First-principles data

Within r2SCAN, an O atom (bonded to 3 Ga; 2.60 Å from the defect) at an O vacancy holding one H (charge +1; as H on metal; the missing O was bonded to 3 Ga; nearest metals Ga at 1.6 Å, Ga at 2.0 Å, Ga at 3.0 Å, Ga at 3.1 Å and Zn at 3.3 Å) in amorphous gallium zinc oxide with an atomic Ga:Zn ratio of 5:1 (remark: not checked against measurements; a learned potential made the glass; includes a lasting rearrangement of the glass; without the cell's charged background, about 0.2 eV higher per unit of positive charge; with the core hole its sign may differ) is found to have an initial-state O 1s core-level binding energy shift relative to the O average in the defect-free film of 0.47 eV and an initial-state ΔBE(O 1s) vs. the same atom without the defect of 0.19 eV.